Computed values

copper dialuminide (space group I4/mcm, no. 140), H bound to the Cu vacancy, hydrogen with 2 Al in its first coordination shell
functional: PBEsol on rescaled r2SCAN geometries
remark: not checked against measurements; a site further from the vacancy may bind it more
binding energy E<sub>b</sub> between the vacancy and the H interstitial (zero-point vibrations omitted, positive if binding is favourable): -0.01 eV
H–vacancy binding energy (relative to interstitial H, positive for attraction, with r2SCAN ZPE correction): -0.01 eV

titanium monosilicide (space group Pnma, no. 62), H bound to the Si vacancy, hydrogen with 3 Ti in its first coordination shell
functional: PBEsol on rescaled r2SCAN geometries
remark: not checked against measurements
binding energy E<sub>b</sub> between the vacancy and the H interstitial (zero-point vibrations omitted, positive if binding is favourable): 1.04 eV
H–vacancy binding energy (relative to interstitial H, positive for attraction, with r2SCAN ZPE correction): 1.03 eV

tantalum mononitride (space group P-62m, no. 189), H bound to the Ta vacancy, most stable of the nonequivalent Ta vacancy sites, H with 3 Ta and 6 N neighbors
functional: RPBE on rescaled r2SCAN geometries
remark: not checked against measurements
binding energy E<sub>b</sub> between the vacancy and the H interstitial (zero-point vibrations omitted, positive if binding is favourable): 1.20 eV
H–vacancy binding energy (relative to interstitial H, positive for attraction, with r2SCAN ZPE correction): 1.21 eV

Al3 Ni2 (space group P-3m1, no. 164), H bound to the Ni vacancy, hydrogen with 2 Al in its first coordination shell
functional: r2SCAN+rVV10 on rescaled r2SCAN geometries
remark: not checked against measurements
binding energy E<sub>b</sub> between the vacancy and the H interstitial (zero-point vibrations omitted, positive if binding is favourable): 0.31 eV
H–vacancy binding energy (relative to interstitial H, positive for attraction, with r2SCAN ZPE correction): 0.36 eV

W2C (space group P-31m), H trapped at a vacancy of C, the lowest of the inequivalent C sites, H next to 6 W
functional: PBEsol on rescaled r2SCAN geometries
remark: not checked against measurements
binding energy E<sub>b</sub> between the vacancy and the H interstitial (zero-point vibrations omitted, positive if binding is favourable): 0.48 eV
H–vacancy binding energy (relative to interstitial H, positive for attraction, with r2SCAN ZPE correction): 0.44 eV

trimolybdenum silicide (space group Pm-3n, no. 223), H bound to the Mo vacancy, H coordinated by 3 Mo and 1 Si
functional: RPBE on rescaled r2SCAN geometries
remark: not checked against measurements
binding energy E<sub>b</sub> between the vacancy and the H interstitial (zero-point vibrations omitted, positive if binding is favourable): 0.98 eV
H–vacancy binding energy (relative to interstitial H, positive for attraction, with r2SCAN ZPE correction): 1.04 eV

nickel monosilicide (space group Pnma, no. 62), H bound to the Si vacancy, hydrogen with 3 Ni in its first coordination shell
functional: r2SCAN+rVV10 on rescaled r2SCAN geometries
remark: not checked against measurements
binding energy E<sub>b</sub> between the vacancy and the H interstitial (zero-point vibrations omitted, positive if binding is favourable): 1.31 eV
H–vacancy binding energy (relative to interstitial H, positive for attraction, with r2SCAN ZPE correction): 1.31 eV

Ru1 Ti1 (space group Pm-3m, no. 221), H bound to the Ti vacancy, H coordinated by 2 Ru and 2 Ti
functional: r²SCAN
remark: not checked against measurements
binding energy E<sub>b</sub> between the vacancy and the H interstitial (zero-point vibrations omitted, positive if binding is favourable): 0.92 eV

tungsten mononitride (space group Pm-3m, no. 221), H bound to the N vacancy, hydrogen with 4 W in its first coordination shell
functional: r²SCAN
remark: not checked against measurements
binding energy E<sub>b</sub> between the vacancy and the H interstitial (zero-point vibrations omitted, positive if binding is favourable): 1.14 eV
interstitial H–vacancy binding energy including zero-point energy (positive = attractive): 1.12 eV

nickel monoaluminide (space group Pm-3m, no. 221), H bound to the Ni vacancy, hydrogen with 1 Ni in its first coordination shell
functional: PBEsol on rescaled r2SCAN geometries
remark: not checked against measurements
binding energy E<sub>b</sub> between the vacancy and the H interstitial (zero-point vibrations omitted, positive if binding is favourable): 0.33 eV
H–vacancy binding energy (relative to interstitial H, positive for attraction, with r2SCAN ZPE correction): 0.33 eV

ruthenium(IV) oxide (space group P4<sub>2</sub>/mnm, no. 136), H bound to the Ru vacancy, hydrogen with 1 O in its first coordination shell
functional: RPBE on rescaled r2SCAN geometries
remark: not checked against measurements; run without spin, though r2SCAN would give the crystal moments; it has a very soft mode at the vacancy, so its vibrations are rough
H–vacancy binding energy (relative to interstitial H, positive for attraction, with r2SCAN ZPE correction): 1.09 eV

vanadium (space group Im-3m, no. 229), H–vacancy complex, hydrogen with 5 V in its first coordination shell
functional: RPBE on rescaled r2SCAN geometries
remark: run without spin, though r2SCAN would give the crystal moments
binding energy E<sub>b</sub> between the vacancy and the H interstitial (zero-point vibrations omitted, positive if binding is favourable): 0.33 eV
H–vacancy binding energy (relative to interstitial H, positive for attraction, with r2SCAN ZPE correction): 0.40 eV